{"formula": "ScTaB₄", "sg": "Immm", "xc": "MS0", "average DOS within approximately ±0.2 eV of the Fermi level [states/eV per atom]": 0.127}